decomposition of adsorbed SiHBr₂ to adsorbed SiHBr and adsorbed Br on the silicon-terminated (101̄1) face of hexagonal MoSi₂; harmonic transition-state theory on rev-vdW-DF2 (remark: this method missed its lab check on barriers; the surface itself rearranges; a bond is so stretched that an adsorbate may be little more than its pieces; the path may not begin at the reactant's pose); log10 of the forward rate constant in s⁻¹ at 200 °C 10.4; log10 of the forward rate constant in s⁻¹ at 300 °C 10.8; log10 of the forward rate constant in s⁻¹ at 400 °C 11.1
elementary step HCOOH* → COOH* + H* on CH₂CHCH₂-covered Ir(211) with 1.8 preadsorbed CH₂CHCH₂ per nm², 1.09 nm² surface supercell; harmonic transition-state theory on rev-vdW-DF2 (remark: this method missed its lab check on clean surfaces' barriers); log10 of the forward rate constant in s⁻¹ at 200 °C 11.6; log10 of the forward rate constant in s⁻¹ at 300 °C 11.8; log10 of the forward rate constant in s⁻¹ at 400 °C 12.0; log10 of the reverse rate coefficient in s⁻¹ per surface site at 300 °C, for unit coverages of the reacting species 2.9
the reaction Ru(C6H6)(tmm)* → Ru(cyclo[CCHCHCHCHCH])(tmm)* + H* on Ru(0001) precovered with 7.5 CO per nm², 1.59 nm² cell, tmm: trimethylenemethane; harmonic transition-state theory on rev-vdW-DF2 (remark: this method missed its lab check on clean surfaces' barriers; may be too fast, as any rise to the separated fragments isn't counted); log10 of the forward rate constant in s⁻¹ at 200 °C 4.5; log10 of the forward rate constant in s⁻¹ at 300 °C 6.0; log10 of the forward rate constant in s⁻¹ at 400 °C 7.0
Al(N(CH₃)₂)2* + NiCl₂* → Al(N(CH₃)₂)2Cl* + NiCl* on the Al-terminated NiAl(100) surface; harmonic transition-state theory on rev-vdW-DF2 (remark: this method missed its lab check on barriers; the saddle is only one stage's, and another may be higher; DFT didn't follow the whole path); base-10 logarithm of the per-site forward rate constant in s⁻¹ at 200 °C and unit coverages 6.7; base-10 logarithm of the per-site forward rate constant in s⁻¹ at 300 °C and unit coverages 8.0; base-10 logarithm of the per-site forward rate constant in s⁻¹ at 400 °C and unit coverages 8.9; log10 of the reverse rate coefficient in s⁻¹ per surface site at 300 °C, for unit coverages of the reacting species 5.4
reaction MoHCp(CO)3* → MoH(CO)3* + (Cp)* on Mo(110) precovered with 11.4 O per nm², 1.75 nm² surface supercell; harmonic transition-state theory on r²SCAN+rVV10//rev-vdW-DF2 (remark: the same calculation in rev-vdW-DF2 missed its lab check on clean surfaces' barriers; a bond is so stretched that an adsorbate may be little more than its pieces; it may split as it lands; the layer has a lower arrangement that the search missed; the barrier may be far too high, as the path may not begin at the reactant's lowest pose; the layer rearranges into a higher form than its reference, and a lower one may exist; DFT didn't follow the whole path; may be too fast, as any rise to the separated fragments isn't counted); log10 of the forward rate constant in s⁻¹ at 200 °C -33.1; log10 of the forward rate constant in s⁻¹ at 300 °C -25.0; log10 of the forward rate constant in s⁻¹ at 400 °C -19.3
the reaction RhCl(PF3)2* + Al(CH3)2* → Al(CH3)2Cl* + Rh(PF3)2* on Rh(100); harmonic transition-state theory on RPBE//rev-vdW-DF2 (remark: a bond is so stretched that an adsorbate may be little more than its pieces); base-10 logarithm of the per-site forward rate constant in s⁻¹ at 200 °C and unit coverages 10.4; base-10 logarithm of the per-site forward rate constant in s⁻¹ at 300 °C and unit coverages 10.7; base-10 logarithm of the per-site forward rate constant in s⁻¹ at 400 °C and unit coverages 10.9